Calculated properties

[r2SCAN] Si3Ge (P-4m2) with a substitutional Ga concentration of 2.5×10²⁰/cm³ (0.694% of Si lattice sites), ordered (non-random) alloy, ordered array of neutral dopants, site adjacent to 2 Si and 2 Ge atoms, undoped-host r2SCAN cell, site point group C2v (remark: not checked against measurements; another form is close in energy, and other methods may prefer it): average Ga nearest-neighbor distance = 2.401 Å, min. NN distance of Ga = 2.386 Å, d_max(Ga–NN) = 2.416 Å, shift of Ga away from its nominal lattice site = 0.01 Å, average bond length of the replaced host atom before doping = 2.379 Å, mean linear eigenstrain of the cell = 0.023 %